{"compound": "Li2In4Bi2SeS3", "space_group": "C2", "method": "r2SCAN", "mean distance from Se to its 4 nearest neighbours [Å]": 2.619, "mean distance from S to its 4 nearest neighbours [Å]": 2.514}
{"compound": "AgHg2GaSe3S", "space_group": "Cm", "method": "r2SCAN", "mean distance from Se to its 4 nearest neighbours [Å]": 2.611, "mean distance from S to its 4 nearest neighbours [Å]": 2.503}
{"compound": "Ag4Hg2Sn2Se3STe4", "space_group": "Cm", "method": "PBEsol", "mean distance from Se to its 4 nearest neighbours [Å]": 2.636, "mean distance from S to its 4 nearest neighbours [Å]": 2.527}
{"compound": "Zn₅MgSTe₂Se₃", "space_group": "#6", "method": "HSE06", "mean distance from Se to its 4 nearest neighbours [Å]": 2.506, "mean distance from Te to its 4 nearest neighbours [Å]": 2.619}
{"compound": "CdMgTeSe", "space_group": "#9", "method": "HSE06", "mean distance from Se to its 4 nearest neighbours [Å]": 2.633, "mean distance from Te to its 4 nearest neighbours [Å]": 2.808}
{"compound": "ZnCu₂GeS₂TeSe", "space_group": "#1", "method": "HSE06", "mean distance from Se to its 4 nearest neighbours [Å]": 2.457}
{"compound": "Sn₂Pd₁₀TeSe₃", "space_group": "#38", "method": "r²SCAN+D3(BJ)", "mean distance from Se to its 4 nearest neighbours [Å]": 2.500}
{"compound": "Ni₁₀As₂Te₃Se", "space_group": "#38", "method": "r²SCAN+D3(BJ)", "mean distance from Se to its 4 nearest neighbours [Å]": 2.319}
{"compound": "Cd3Zn2Te3Se2", "space_group": "Cm", "method": "HSE06", "mean distance from Se to its 4 nearest neighbours [Å]": 2.584, "mean distance from Te to its 4 nearest neighbours [Å]": 2.775}
{"compound": "Zn₄Hg₂S₂TeSe₃", "space_group": "#8", "method": "PBEsol", "mean distance from Se to its 4 nearest neighbours [Å]": 2.546, "mean distance from Te to its 4 nearest neighbours [Å]": 2.626}
{"compound": "Sc₅SiSeS₄", "space_group": "#12", "method": "r2SCAN", "mean distance from Se to its 4 nearest neighbours [Å]": 2.662, "mean distance from S to its 4 nearest neighbours [Å]": 2.627}
{"compound": "Cu₃SbTeSe₃", "space_group": "#8", "method": "PBEsol", "mean distance from Se to its 4 nearest neighbours [Å]": 2.446, "mean distance from Te to its 4 nearest neighbours [Å]": 2.601}